We ran r2SCAN+rVV10 on the W(110) (Im-3m)/AlInP2(112) (P-4m2) [zincblende (110)] interface and found that its d_min (film–substrate) is 2.41 angstrom and its interface dipole (ID) is -0.109 eV. We ran r2SCAN+rVV10 on the NbC(100) (Fm-3m)/BP(100) (F-43m) interface and found that its d_min (film–substrate) is 1.54 angstrom and its interface dipole (ID) is -1.05 eV.